## Ga3NiLa (I-4m2, No. 119)
DFT (r2SCAN) results
interband ε_2 at 3 eV: 14
interband ε_2 at 5 eV: 11

## LiPdPSe4 (I4/mcm)
r²SCAN + SOC results
spin-orbit-induced spin splitting in the valence band: 0.00 meV
valence-band spin-splitting coefficient α: 0.00 eV Å
spin splitting of the conduction band: 0.00 meV
coefficient α of the linear-in-k spin splitting in the conduction band: 0.00 eV Å

## C7H8AuBrN2 (P-1)
r²SCAN+rVV10 results
electron effective mass m_e* (8° off the b-axis): 0.75 mₑ
electron effective mass m* along a direction tilted 9° from the reciprocal axis a*: 1.5 mₑ
electron effective mass in a direction tilted 13 degrees from the c axis: 3.9 mₑ

## Al4Y4O11 (P1, No. 1)
DFT (r2SCAN) results
m*_DOS (electrons): 2.7 mₑ
effective density of states for electrons at T = 300 K: 1.1e+20 cm^-3
energy separation to the next conduction band: 0.54 eV
hole effective mass: 1.2 mₑ
hole DOS mass m_dh: 2.2 mₑ
effective density of states in the valence band at 300 K: 8.1e+19 cm^-3

## Al2ZnCu4Sc (P4/mmm, No. 123)
DFT (r2SCAN) results
minimum Cu–Al interatomic distance: 2.55 Å
minimum Cu–Zn interatomic distance: 2.55 Å
minimum Sc–Cu interatomic distance: 2.70 Å

## UPo3 (P21/m, No. 11)
r²SCAN+rVV10 results
distance between nearest polonium atoms: 2.94 Å
minimum U–Po interatomic distance: 3.21 Å

## TaKCs2Te4 (I-42m, No. 121)
r²SCAN+rVV10 shifted to the HSE06 gap results
n(E ⊥ c) at 589 nm: 2.81
index of refraction along c at a wavelength of 589 nm: 2.63

## Ba3Cu2Zn2Sb4 (P-3m1)
r²SCAN+rVV10 results
magnitude of e²qQ/h at the Zn site: 3.05 MHz
highest NQR transition frequency for Zn: 0.914 MHz

## RuP3O9 (P21/c, No. 14)
DFT (r2SCAN) results
⟨q_Bader⟩(Ru): 1.76 e
⟨q_Bader⟩(P): 3.89 e
⟨q_Bader⟩(O): -1.49 e

## kagome metal V3KSb5
r²SCAN+rVV10 results
remark: metallic, and in good metals electrons carry most of the heat
ratio of bulk modulus to shear modulus: 2.66
longitudinal sound velocity: 3.14 km s⁻¹
shear wave velocity: 1.57 km s⁻¹
v_m: 1.76 km s⁻¹
Θ_D: 178 K
minimum lattice contribution to the thermal conductivity: 0.40 W/(m K)

## Al4Ru3Fe (I4/mmm, No. 139)
DFT (r2SCAN) results
mean Bader atomic volume of iron: 14.9 Å³
mean Bader atomic volume of ruthenium: 23.0 Å³
mean Bader atomic volume of aluminum: 5.4 Å³

## AlNi3O6 (P-3m1, No. 164)
r²SCAN+U results
volume: 9.9 A^3/atom